DFT results

With r2SCAN, we obtain for Re diffusion along the Σ7 (21-30)[0001] symmetric tilt grain boundary in hcp Ru (remark: this method missed its lab check; may depend on the cell's width) a diffusion barrier of the Re interstitial or interstitialcy along [4-510] of 3.77 eV.